Computed values

α-lithium boron nitride, substitutional silicon impurity at the boron site (SiB), on 1 of 4 sublattice sites
functional: PET-OMat-S (machine-learned potential)
substitution energy E_sub: 2.80 eV

TiNiGeSi [No. 31]
functional: SevenNet-0 (machine-learned potential)
volume per atom: 14.2 A^3/atom

Hf2TiZrS8 [No. 10]
functional: PBE+D3(BJ)
theoretical bandgap: 0.32 eV

Zn4TeSe3 [No. 215], neutral selenium on the tellurium site (SeTe), 32 atoms per supercell
functional: r2SCAN
average outward displacement of the defect's nearest neighbors: -0.127 Å
maximum host-atom displacement Δr_max: 0.127 Å

LaRhSn [No. 189]
functional: PBEsol
near-Fermi-level density of states (DOS, window half-width ≈ 0.4 eV): 0.604 states/eV per atom

SrGaSiH [P3m1], (11-20) surface, 8.4 Å film
functional: PBE
E_vac − E_CBM: 3.36 eV

ScInN2 [No. 166]
functional: PET-OMAD-S (machine-learned potential)
E_f: -0.94 eV per atom

hafnium ditelluride (HfTe2) [No. 164], neutral vacancy on the hafnium sublattice (VHf), 27 atoms per supercell
functional: PBE+D3(BJ)
average outward displacement of the defect's nearest neighbors: -0.014 Å
maximum host-atom displacement Δr_max: 0.030 Å

(1 0 0)-oriented rutile vanadium dioxide surface [No. 136], 6.9 Å thick layer
functional: PBE
vacuum work function: 5.79 eV
lab value: VO2 (P21/c): work function = 4.81 eV

hP12-tungsten diboride [No. 194], substitutional tantalum impurity at the tungsten site (TaW), doped with 8.33% tantalum
functional: PBEsol
remark: doubtful: the average over energy may be far from the value at the Fermi level itself, and can even change the other way
near-Fermi-level density of states (DOS, window half-width ≈ 0.4 eV): 0.281 states/eV per atom

NbVO5 [No. 9], substitutional nitrogen impurity at the oxygen site (N_O) (site 5 of 5), doped with 10% nitrogen
functional: PBE
remark: doubtful
maximum local spin moment: 0.487 μ_B

(1 0 0)-oriented rutile titanium dioxide surface [No. 136], 13.9 Å thick layer
functional: PBE
theoretical lowest direct band-gap energy E_dir: 2.182 eV
lab value: bulk TiO2 (rutile, P42/mnm): smallest direct gap = 3.2 eV

germanium telluride (GeTe), film with its surfaces parallel to the (11-20) planes, ~8 Å thick, outermost Ge replaced by Cd
functional: PBE
E_vac − E_VBM: 4.89 eV

TlInHfZrO6 [No. 8]
functional: PBEsol
E_f: -2.35 eV per atom

HfSSe [No. 156]
functional: PBE
remark: doubtful: it includes the strain energy of another functional's geometry
E_f: -1.48 eV per atom

MgAl2 [No. 141], substitutional silicon impurity at the aluminum site (SiAl), 1-in-16 doping, with +1.5% equibiaxial strain parallel to (001)
functional: PBE
near-Fermi-level density of states (DOS, window half-width ≈ 0.4 eV): 0.383 states/eV per atom

(0 1 0)-oriented In2GaAlN4 surface [No. 8], 8.4 Å thick layer
functional: PBE
γ_surf: 1.41 J m⁻²

(10-10)-oriented MgYTl surface [No. 189], 13.1 Å thick layer
functional: r2SCAN
remark: doubtful: it includes the strain energy of another functional's geometry
γ_surf: 1.27 J m⁻²

SiGe2N4 [No. 11], neutral vacancy on the silicon sublattice (VSi), 28 atoms per supercell
functional: PBEsol
remark: doubtful
net spin magnetisation per cell: 4 μ_B

R8 germanium [No. 148], neutral germanium interstitial (Ge_i), 32 atoms per supercell
functional: PBE
near-Fermi-level density of states (DOS, window half-width ≈ 0.4 eV): 0.253 states/eV per atom

Sb4S3Te3, Pb substituting for Sb (site 2 of 2) in a sheet, 1 in 8
functional: PBE+D3
remark: doubtful: it includes the strain energy of another functional's geometry
substitution energy E_sub: -0.15 eV

chalcopyrite copper indium diselenide [No. 122], substitutional lead impurity at the indium site (PbIn), on 1 of 8 sublattice sites
functional: r²SCAN+rVV10
substitution energy E_sub: 1.19 eV

Ni3Sn3Bi [No. 8]
functional: MACE-MPA-0 (machine-learned potential)
incompressibility: 91 GPa

SnS2, neutral S-on-Sn antisite in a sheet, 36-atom cell
functional: PBE
E_vac − E_CBM: 5.47 eV